{"formula": "lizardite (Mg3Si2O5(OH)4)", "sg": "#157", "xc": "r2SCAN+rVV10", "formation enthalpy [eV atom⁻¹]": -2.46, "measured": "Mg3Si2O5(OH)4 (serpentine): formation enthalpy -1043 kcal/mol (298 K)"}
{"formula": "Mg2InCr3S8", "sg": "#166", "xc": "HSE", "computed band gap E_g [eV]": 2.69}